SnRu$_{2}$Zr (P4/mmm, no. 123), neutral ruthenium-on-tin antisite defect, 32-atom cell, from the pure elements; r2SCAN+SOC; formation energy: 2.21 eV
TlLiNa$_{2}$Cl$_{6}$ (R3, no. 146), neutral sodium monovacancy (site 1 of 2), 40-atom cell, from the pure elements; DFT (LDA) (remark: doubtful: it includes the strain energy of another functional's geometry); formation energy: 5.34 eV
ordered Sb$_{2}$S$_{0.5}$Se$_{0.5}$Te$_{2}$ (R3m, no. 160), neutral sulfur-on-selenium antisite defect, 40-atom cell, from the pure elements; r2SCAN+D4 (remark: doubtful: it includes the strain energy of another functional's geometry); formation energy: 0.03 eV
Ga$_{6}$Rh$_{4}$Sr (P$\bar{6}$m2, no. 187), neutral gallium self-interstitial, 33-atom cell, from the pure elements; DFT-HSE06 (remark: doubtful: it includes the strain energy of another functional's geometry); formation energy: 1.97 eV
Ga$_{2}$V$_{2}$Nb (C2/m, no. 12), neutral niobium monovacancy, 30-atom cell, from the pure elements; DFT-HSE06 (remark: doubtful: it includes the strain energy of another functional's geometry); formation energy: 2.38 eV
In$_{2}$Sr$_{8}$P (P$\bar{1}$, no. 2), neutral strontium monovacancy (7-fold site), 33-atom cell, from the pure elements; SOGGA (remark: doubtful: it includes the strain energy of another functional's geometry); formation energy: 1.64 eV
GdTlS2 (R-3m), neutral Tl interstitial, 28-atom cell, from the pure elements; DFT-PBEsol; formation energy: 2.12 eV
CdHg2ZnTe4 (P1), neutral Cd-on-Hg antisite (site 1 of 2), 32-atom cell, from the pure elements; PET-MAD-S 1.6 (machine-learned potential); formation energy: -0.73 eV
ordered Cd$_{0.6}$Zn$_{0.4}$S$_{0.8}$Te$_{0.2}$ (Imm2, no. 44), neutral cadmium monovacancy (site 1 of 3), 30-atom cell, from the pure elements; DFT-r2SCAN; formation energy: 2.27 eV
CdSn2S3 (Imm2), neutral S vacancy (4-fold site), 30-atom cell, from the pure elements; DFT-HSE06 (remark: doubtful: it includes the strain energy of another functional's geometry); formation energy: 2.13 eV
Sn$_{3}$Rh$_{9}$Y$_{3}$Si$_{2}$ (P$\bar{6}$2m, no. 189), neutral tin-on-silicon antisite defect, 34-atom cell, from the pure elements; r2SCAN+D3(BJ); formation energy: 1.86 eV
InPd$_{4}$La$_{2}$Si$_{3}$ (P$\bar{4}$m2, no. 115), neutral lanthanum monovacancy, 30-atom cell, from the pure elements; PET-OMAD-S (machine-learned potential); formation energy: 4.01 eV